Computed values

HfO2 (space group Pca21, No. 29), Ti incorporated on the Hf sublattice, total spin moment of 2 μB in the +2 charge state and 1 μB in the +1 charge state
functional: DD-r²SCAN
remark: the same atoms are lower as another defect; from an extrapolated curve; such values missed their lab check
structural relaxation energy of the q = +2 state from the atomic positions of the q = +1 state: 1.29 eV
electron–phonon coupling strength (Huang–Rhys factor) in charge state +2, from the geometry of charge state +1: 41

α-quartz SiO2 (space group P3221, No. 154), N in an interstitial position, N↑ − N↓ equivalent to 1 μB at q = -2 and 0 μB at q = -3, higher-lying local minimum at q = -3
functional: r²SCAN
remark: one charge is never the lowest (negative U); an unsure charge correction; such values missed their lab check
structural relaxation energy of the q = -2 state from the atomic positions of the q = -3 state: 2.13 eV
structural relaxation energy of the q = -3 state from the atomic positions of the q = -2 state: 2.04 eV

β-Si3N4 (space group P63/m, No. 176), N interstitial, N↑ − N↓ equivalent to 0 μB at q = -1 and 1 μB at q = -2, higher-lying local minimum at q = -1
functional: HISS
remark: one charge is never the lowest (negative U); from an extrapolated curve; such values missed their lab check
structural relaxation energy of the q = -2 state from the atomic positions of the q = -1 state: 4.64 eV
electron–phonon coupling strength (Huang–Rhys factor) in charge state -2, from the geometry of charge state -1: 73

4H-SiC, Cl–vacancy defect pair (Cl_{C}–V_{C}), both defect sites at hexagonal (h) C positions, net magnetization 1 μB in charge state +2 and 0 μB in charge state +1, with charge state +2 in a metastable structure
functional: HSE
remark: such values missed their lab check
structural relaxation energy of the q = +2 state from the atomic positions of the q = +1 state: 0.48 eV
electron–phonon coupling strength (Huang–Rhys factor) in charge state +2, from the geometry of charge state +1: 10
effective vibrational energy ħΩ of the charge +2 state along the +2/+1 configuration coordinate: 41 meV
structural relaxation energy of the q = +1 state from the atomic positions of the q = +2 state: 0.51 eV
electron–phonon coupling strength (Huang–Rhys factor) in charge state +1, from the geometry of charge state +2: 10
effective vibrational energy ħΩ of the charge +1 state along the +2/+1 configuration coordinate: 46 meV

GaN, Si incorporated on the N sublattice, total spin moment of 0 μB in the +3 charge state and 1 μB in the +2 charge state
functional: DD-r²SCAN
remark: it has rearranged away from the named sites; one charge is never the lowest (negative U); the same atoms are lower as another defect; such values missed their lab check
structural relaxation energy of the q = +3 state from the atomic positions of the q = +2 state: 0.64 eV
electron–phonon coupling strength (Huang–Rhys factor) in charge state +3, from the geometry of charge state +2: 23
effective vibrational energy ħΩ of the charge +3 state along the +3/+2 configuration coordinate: 23 meV
structural relaxation energy of the q = +2 state from the atomic positions of the q = +3 state: 0.66 eV
electron–phonon coupling strength (Huang–Rhys factor) in charge state +2, from the geometry of charge state +3: 24
effective vibrational energy ħΩ of the charge +2 state along the +3/+2 configuration coordinate: 23 meV

Si, Nb in an interstitial position, total spin moment of 2 μB in the +1 charge state and 1 μB in the 0 charge state
functional: HISS
remark: such values missed their lab check
structural relaxation energy of the q = +1 state from the atomic positions of the q = 0 state: 0.09 eV
electron–phonon coupling strength (Huang–Rhys factor) in charge state +1, from the geometry of charge state 0: 3.6
effective vibrational energy ħΩ of the charge +1 state along the +1/0 configuration coordinate: 25 meV
structural relaxation energy of the q = 0 state from the atomic positions of the q = +1 state: 0.09 eV
electron–phonon coupling strength (Huang–Rhys factor) in charge state 0, from the geometry of charge state +1: 3.4
effective vibrational energy ħΩ of the charge 0 state along the +1/0 configuration coordinate: 26 meV